First-principles data

* Y₅BS₄ (space group C2/m, #12): DFT (r2SCAN) enthalpy of formation -1.97 eV per atom
* NaSn₂As₂ (space group R3̄m, #166): optB86b-vdW enthalpy of formation -0.27 eV per atom
* RaIn₂P₂ (space group P6₃/mmc, #194): r2SCAN+rVV10 enthalpy of formation -0.69 eV per atom
* rhombohedral Bi: r2SCAN+D4 enthalpy of formation 0.00 eV per atom
* RbFeMo₂O₈ (space group P3̄m1, #164): r2SCAN+U enthalpy of formation -1.98 eV per atom
* Hg(OH)F (space group P2₁2₁2₁, #19): hybrid DFT (HSE06) enthalpy of formation -1.09 eV per atom
* Ag₂CdSiS₄ (space group I4̄2m, #121): r2SCANh enthalpy of formation -0.60 eV per atom
* BiAlTeCl₄ (space group I4̄, #82): r2SCAN+rVV10 enthalpy of formation -1.36 eV per atom
* W5Si3 (space group I4/mcm): DFT (r2SCAN) enthalpy of formation -0.16 eV per atom [lab value: formation enthalpy -170 kJ/mol]
* ordered PbZr₀.₅Ti₀.₅O₃ (space group R3, #146): DFT (r2SCAN) enthalpy of formation -2.61 eV per atom
* ScTi₂W (space group P4/mmm, #123), no spin: DFT (r2SCAN) enthalpy of formation 0.11 eV per atom
* CsPt₄O₈ (space group R3̄m, #166): hybrid DFT (HSE06) enthalpy of formation -0.58 eV per atom